Computed values

We ran HSE06 on YCu3Al4O12 (Im-3) and found that its calculated least direct gap is 2.91 eV.